Computed values

rev-vdW-DF2 predicts that NbSeTe in P6₃mc, No. 186 has an E_f of -0.64 eV atom⁻¹. PET-OMAD-S (machine-learned potential) gives LiSbSe₂ in Cm, No. 8 (+1.5% biaxial strain parallel to (001)) a volume per atom of 23.5 A^3/atom.